DFT results

[DFT-r2SCAN] (10-11) TiNbGaC surface (P-6m2), top layer half a layer of C, then Ga and Ti: work function = 4.34 eV
[DFT-r2SCAN] (100) δ-NiIn surface, top layer half a layer of In, then Ni: work function = 4.00 eV
[DFT-r2SCAN] (11-20) Sc3IrGa3Ge2 surface (P-62m), top layer 2 Ga, then IrGe2: work function = 4.54 eV
[DFT-r2SCAN] (101) Pt2CuZn surface (I4/mmm), top layer half a layer of Zn, then Pt: work function = 4.79 eV